Simulation summary

crystal; space group; case; theory; remark; result
beta-lithium orthotantalate; -; -; WC; doubtful: it includes the strain energy of another functional's geometry; enthalpy of formation -2.72 eV per atom
VCrPd₆; P4/mmm, no. 123; Ni_Pd (next to 4 Cr and 8 Pd), substitution level 1/24; r2SCAN; doubtful; "D(E) averaged from about 0.4 eV below to about 0.4 eV above EF 1.056 states/eV per atom; spin polarisation near the Fermi level 56.27 %; net magnetic moment of the simulation cell (spin only) 17.09 μ_B; max. atomic spin moment ms 3.502 μ_B"